Computed values

formula & space group & system & theory & remark & result \\
\hline
Bi$_{8}$Mg$_{4}$Eu$_{3}$Sr & #38 & - & GGA-PBEsol & - & enthalpy of formation -0.6 eV per atom \\
melilite-type Nd$_{2}$Be$_{2}$SiO$_{7}$ & - & (1 0 0)-oriented surface, film 3.7 angstroms in thickness & GGA-PBEsol & - & magnetic moment per atom 0.5 Bohr magnetons per atom \\
AlGa$_{5}$N$_{2}$As$_{4}$ & #8 & - & r²SCAN & - & enthalpy of formation -0.3 eV per atom \\
GaIn$_{2}$P$_{2}$Sb & #8 & - & SevenNet-l3i5 (machine-learned potential) & - & elastic Debye temperature θ$_{D}$ 261.1 K \\
PtIr & #141 & - & r²SCAN & - & cell volume per atom 15 Å3/atom \\
GaIr$_{4}$Y$_{4}$ & #12 & neutral antisite Ga on the Ir sublattice (Ga$_{\mathrm{Ir}}$) (10-fold site), 27-atom supercell, referenced to the pure elements & HSE & doubtful: it includes the strain energy of another functional's geometry & E$_{f}$ 0.9 eV \\
Ti$_{7}$WSi$_{5}$Ge$_{3}$ & #6 & neutral Ti vacancy (V$_{\mathrm{Ti}}$) (site 3 of 7), supercell size: 32 atoms & r²SCAN & - & D(E) averaged from about 0.4 eV below to about 0.4 eV above E$_{F}$ 0.561 states/eV per atom \\
Nb5Sn & Cmmm & - & GGA-PBEsol & - & lowest zone-centre optic mode frequency (negative when imaginary) 89.29 cm⁻¹ \\
BiSn$_{2}$Ag & #63 & (0 0 1)-oriented surface, film 17.1 angstroms in thickness & GGA-PBEsol & - & D(E) averaged from about 0.2 eV below to about 0.2 eV above E$_{F}$ 0.478 states/eV per atom \\
HfCu$_{2}$BaSe$_{4}$ & #23 & (0 0 1)-oriented surface, film 8.5 angstroms in thickness & HISS & doubtful: it includes the strain energy of another functional's geometry & specific surface energy 0.2 J/m2 \\
MgZnSn2As4 & I-4 & Bi substituting for Mg, 1 in 5 & HSE & - & calculated largest energy gap near the Fermi level 0.557 eV; calculated ε(lowest unoccupied) − ε(highest occupied) 0.000 eV \\
Mg$_{2}$TeO$_{5}$ & #15 & neutral Te vacancy (V$_{\mathrm{Te}}$), supercell size: 48 atoms & revPBE0 & - & calculated largest energy gap near the Fermi level 2.850 eV; calculated ε(lowest unoccupied) − ε(highest occupied) 2.850 eV; total spin magnetic moment of the cell 6 μB; largest atomic spin magnetic moment 1.159 μB \\
Ga$_{3}$NiRh$_{2}$Hf$_{3}$ & #189 & (10$\bar{1}$0)-oriented surface, film 12.3 angstroms in thickness & SOGGA & - & WF 4.0 eV \\
BiTaO4 & P-1 & Nb substituting for Ta (site 1 of 2), 1 in 4 & r²SCAN & - & substitution energy 0.8 eV \\
BiTeSe$_{4}$ & #2 & substitutional Pb on the Bi site (Pb$_{\mathrm{Bi}}$), site fraction 1/6 & LDA & - & D(E) averaged from about 0.4 eV below to about 0.4 eV above E$_{F}$ 0.543 states/eV per atom \\
AlCu$_{5}$Ni$_{6}$ & #71 & - & r²SCAN & - & D(E) averaged from about 0.4 eV below to about 0.4 eV above E$_{F}$ 1.025 states/eV per atom \\
Ga$_{2}$Mn$_{2}$Si & #164 & (10$\bar{1}$0)-oriented surface, film 10.4 angstroms in thickness & HSEsol & - & calculated energy band gap 0.0 eV \\
RhSrO$_{6}$At & #149 & - & r²SCAN & doubtful & reciprocal of the direction-averaged inverse hole effective mass 1.720 mₑ \\
Ga$_{6}$TeSe$_{5}$ & #156 & neutral Se vacancy (V$_{\mathrm{Se}}$) (site 3 of 5), 36-atom supercell, referenced to the pure elements & rVV10 & - & E$_{f}$ 2.8 eV \\
In$_{3}$Ca & #194 & substitutional Na on the Ca site (Na$_{\mathrm{Ca}}$), site fraction 1/6 & r²SCAN & - & D(E) averaged from about 0.4 eV below to about 0.4 eV above E$_{F}$ 0.470 states/eV per atom \\
M'-TaGdO$_{4}$ & - & (0 1 0)-oriented surface, film 5.5 angstroms in thickness & GGA-PBEsol & - & magnetic moment per atom 1.2 Bohr magnetons per atom \\
Al$_{3}$IrRu$_{2}$Sc$_{3}$ & #189 & neutral Ru vacancy (V$_{\mathrm{Ru}}$), 27-atom supercell, referenced to the pure elements & LDA & doubtful: it includes the strain energy of another functional's geometry & E$_{f}$ 1.1 eV \\
Sr2RhGa & R3m & (11-20) surface, 10.7 Å film & r²SCAN & - & average distance from each atom to its closest neighbor 2.755 Å; extent of the slab's atomic coordinates along the surface normal 8.699 Å; minimum nearest-neighbour distance 2.374 Å \\
Zr$_{2}$HfN$_{3}$ & #11 & - & r²SCAN & - & D(E) averaged from about 0.4 eV below to about 0.4 eV above E$_{F}$ 0.308 states/eV per atom; isotropic shear modulus μ (Hill approximation) 156.9 GPa; Young's modulus (Voigt–Reuss–Hill average) 393.6 GPa; Poisson's ratio (Voigt–Reuss–Hill average) 0.254; polycrystalline P-wave velocity 7.131 km s⁻¹; v$_{t}$ (polycrystal) 4.094 km s⁻¹ \\